DFT results

We ran r2SCAN+U on orthorhombic CaV2O4 (space group #20) and found that its electrons per atom (filled shells, V 3d) is 3.2, its band centre from the valence band top (filled shells, V 3d) is -2.49 eV, its electrons per atom (filled shells, O 2p) is 5.1 and its band centre from the valence band top (filled shells, O 2p) is -4.28 eV.
When rhombohedral SrZrBi2 (space group #166) is calculated with r2SCAN+rVV10, the mean Bader basin volume (Sr) is 20.7 Å³, the mean Bader basin volume (Zr) is 17.5 Å³ and the mean Bader basin volume (Bi) is 44.3 Å³.
We ran r2SCAN meta-GGA on cubic Sc2CoPt (space group #225) (remark: metallic, and in good metals electrons carry most of the heat) and found that its bulk over shear modulus is 1.96, its longitudinal sound speed is 5.02 km/s, its transverse sound speed is 2.77 km/s, its mean sound speed is 3.08 km/s, its Debye temperature is 358 K and its minimum lattice thermal conductivity is 0.89 W/(m K).
When Sc2Mo4Al3C3 (space group Cmcm) is calculated with r2SCAN meta-GGA, the reflectance (450 nm) is 45 %, the reflectance (550 nm) is 50 %, the reflectance (633 nm) is 53 % and the reflectance (650 nm) is 53 %.
When Mn3O4 (space group Pbcm) is calculated with r2SCAN+U, the formation energy is -2.0 eV per atom. When Mn3O4 (I41/amd) is measured, the formation enthalpy is -328 kcal/mol.
When tetragonal Cs2V4O9 (space group #122) is calculated with HSE06 hybrid DFT, the sizes of the largest moments within atomic spheres (V) is 0.69 μB.
We ran r2SCAN meta-GGA on Eu3CmV4O16 (space group C222) and found that its electron density of states mass is 17 m_e, its effective density of conduction states at 300 K is 1.8e+21 per cm³, its distance to the next conduction band of its spin is 0.00 eV, its distance to the conduction bottom of the other spin is 2.61 eV, its hole mass is 13 m_e and its hole density of states mass is 9.9 m_e.
We ran r2SCAN shifted to the HSE06 gap on trigonal La3Ga5SiO14 (space group #143) and found that its onset of direct absorption at 1 per μm is 5.67 eV, its theoretical onset above band gap is 0.14 eV, its onset of direct absorption at 10 per μm is 6.45 eV, its direct absorption at 589 nm is 0.00 per μm and its efficiency of an ideal solar cell 0.5 μm thick by direct absorption is 0.0 %.
We ran r2SCAN meta-GGA on orthorhombic Ba2Pd2Si (space group #43) and found that its permittivity at 633 nm (ε1) is -5.4 and its permittivity at 633 nm (ε2) is 18.
When rhombohedral CsNa2BiCl6 (space group #146) is calculated with r2SCAN+rVV10, the mean Bader charge (Cs) is 0.88 e, the mean Bader charge (Na) is 0.88 e, the mean Bader charge (Bi) is 1.75 e and the mean Bader charge (Cl) is -0.73 e.
When Ca2(PO4)Cl (space group Pbcm) is calculated with r2SCAN meta-GGA, the field gradient Vzz (P) is 0.78 ×10²¹ V/m², the field gradient's asymmetry (P) is 0.40, the field gradient Vzz (Cl) is -4.32 ×10²¹ V/m², the field gradient's asymmetry (Cl) is 0.24, the quadrupole coupling size (Cl) is 8.54 MHz and the highest NQR line (Cl) is 4.31 MHz.
When tetragonal Co2Pt9Zn (space group #123) is calculated with HSE06 hybrid DFT, the theoretical band gap is 0.0 eV.
When tetragonal SrNi6As2 (space group #123) is calculated with r2SCAN meta-GGA, the electrons per atom (filled shells, Ni 3d) is 8.9, the band centre from the Fermi level (filled shells, Ni 3d) is -1.91 eV, the electrons per atom (filled shells, As 4s) is 1.7, the band centre from the Fermi level (filled shells, As 4s) is -11.79 eV, the electrons per atom (filled shells, As 4p) is 4.1 and the band centre from the Fermi level (filled shells, As 4p) is -4.03 eV.
When tetragonal SrAuIn6 (space group #123) is calculated with r2SCAN meta-GGA, the field gradient Vzz (Sr) is 2.25 ×10²¹ V/m², the field gradient's asymmetry (Sr) is 0.00, the quadrupole coupling size (Sr) is 16.6 MHz and the highest NQR line (Sr) is 2.77 MHz.
When PdCuAl2 (space group P4/mmm) is calculated with r2SCAN meta-GGA, the mean Bader charge (Pd) is -1.93 e, the mean Bader charge (Cu) is -1.37 e and the mean Bader charge (Al) is 1.65 e.
When monoclinic La4Bi2AsP (space group #10) is calculated with r2SCAN+rVV10, the plasma frequency is 1.20 eV, the rms Fermi velocity is 4.28 ×10⁵ m/s, the resistivity times mean free path is 152 ×10⁻¹⁶ Ω m², the lowest plasma frequency is 1.09 eV, the highest plasma frequency is 1.29 eV and the resistivity times mean free path along best axis is 135 ×10⁻¹⁶ Ω m².
When Zn2SnS4 (space group P-42m) is calculated with r2SCAN meta-GGA, the bulk over shear modulus is 1.76, the longitudinal sound speed is 4.65 km/s, the transverse sound speed is 2.65 km/s, the mean sound speed is 2.94 km/s, the Debye temperature is 311 K and the minimum lattice thermal conductivity is 0.70 W/(m K).
When orthorhombic CuInZrSe2S (space group #63) is calculated with r2SCAN meta-GGA, the formation energy is -1.0 eV per atom.
We ran r2SCAN meta-GGA on tetragonal Ti4NbBi4 (space group #87) and found that its shear modulus is 20.5 GPa, its Young's modulus is 55.4 GPa, its Poisson ratio is 0.35, its density is 8.84 g/cm³, its hydrostatic bulk modulus is 60.8 GPa and its universal anisotropy index is 9.0.
We ran r2SCAN+rVV10 on monoclinic Ag(NH3)I (space group #11) and found that its formation energy is -0.4 eV per atom.
When orthorhombic YCrTiO5 (space group #55) is calculated with r2SCAN+U, the magnetic moment is 0.0 μB per atom.
We ran r2SCAN meta-GGA on monoclinic Hf2PtP (space group #11) and found that its states at Fermi level with spin-orbit coupling is 0.33 per eV per atom and its cohesive energy with spin-orbit coupling is 6.37 eV/atom.
We ran r2SCAN meta-GGA on hexagonal LaRh2Al3 (space group #191) and found that its magnetic moment is 0.1 μB per atom.
When tetragonal La5Cu4As4O4Cl2 (space group #139) is calculated with r2SCAN meta-GGA, the width of hyperbolic range is 0.12 eV and the mean interband ε2 from 800 to 2500 nm is 6.7.
When orthorhombic V3W2Mo3 (space group #71) is calculated with r2SCAN meta-GGA, the nearest neighbours (V–Mo) is 2.63 Å and the nearest neighbours (W–W) is 2.68 Å.
When monoclinic Mn(NH2SO3)2·4H2O (space group #14) is calculated with HSE06 hybrid DFT, the theoretical least direct gap is 5.65 eV.
When Te (space group R-3m) is calculated with r2SCAN+rVV10, the states at the Fermi level per eV per atom of its element (Te 5s) is 0.029 and the states at the Fermi level per eV per atom of its element (Te 5p) is 0.50.
We ran r2SCAN meta-GGA on VNiB2 (space group Pnma) and found that its formation energy is -0.6 eV per atom.
We ran r2SCAN meta-GGA on orthorhombic Hf6NiIr5 (space group #71) and found that its volume is 17 Å³ per atom.
We ran r2SCAN+rVV10 on monoclinic C4H6Cl2CuN2O2 (space group #7) and found that its site moments (Cu) is 0.62 μB.
We ran r2SCAN meta-GGA on tetragonal Mn3FeN4 (space group #121) and found that its log moment slope with log volume is 0.90 and its hydrostatic bulk modulus is 155 GPa.
When orthorhombic RbMnUSe3 (space group #63) is calculated with r2SCAN+rVV10, the mean Bader basin volume (Rb) is 28.2 Å³, the mean Bader basin volume (Mn) is 14.5 Å³, the mean Bader basin volume (U) is 21.6 Å³ and the mean Bader basin volume (Se) is 36.6 Å³.